DFT results

initially unpassivated niobium (110) surface with fluorine adsorbed to an areal density of 13.0 atoms/nm², 0.92 nm² cell
functional: r²SCAN+rVV10
remark: from a provisional projection
⟨ICOHP⟩ of intact Nb–Nb back bonds, before modification, surface Nb sites taking up 3 added F: -2.13 eV
final-state average ICOHP of the unbroken back bonds to Nb of surface Nb atoms having 3 added F neighbors: -1.80 eV